First-principles data

crystal & symmetry & theory & result \\
\hline
CaMgF4 & P2/c & AFQMC on cohesion (with the RPA's size correction) & atomisation energy per atom calculated with AFQMC 5.155 eV atom⁻¹; correlation fraction of the cohesive energy (E_coh^corr/E_coh) 23 % \\
CoIr3 & I4/mmm & PBEsol & density 20.03 g/cc; ΔE vs. competing phases 6 meV atom⁻¹; total density of states (TDOS) at E_F 1.21 per eV per atom \\